compound; symmetry; case; functional; vacuum work function [eV]
Ba3Ga2; C2/c, monoclinic; (110) face, t_film = 12.3 Å; DFT-r2SCAN; 2.26
CsMo3S3; P6_3/m, hexagonal; (10-10) face, t_film = 8.0 Å; WC; 2.57